crystal	system	functional	remark	¹⁷O quadrupole coupling C_Q (eQV_zz/h) [MHz]	quadrupolar asymmetry
amorphous InGaZnO4	O atom (bonded to 2 In and 1 Ga; 3.43 Å from the defect) at interstitial H (charge -1; as a hydroxyl; nearest metals Ga at 2.4 Å, Zn at 2.6 Å, In at 2.8 Å, Ga at 3.1 Å and Zn at 3.3 Å)	r²SCAN	such values missed their lab check; a learned potential made the glass; metals trap two of the electrons, and in HSE06 such forms are almost never as stable as charge +1; includes a lasting rearrangement of the glass	4.29	0.47